Calculated properties

formula, space group, system, functional, remark, cell spin magnetic moment [μ_B], largest local spin magnetic moment μ_spin [μ_B]
magnesite (magnesium carbonate), "R3̄c, rhombohedral", "boron on the carbon site, 12.5% B substitution", GGA-PBE, -, 1, 0.214
Ge₅SiN₈, "I4̄, tetragonal", "neutral nitrogen vacancy (next to 2 Ge and 1 Si), simulation box of 28 atoms", GGA-PBEsol, "doubtful: the moment doesn't fit the electron count, so bands are partly filled on this k-mesh", 0.595, 0.050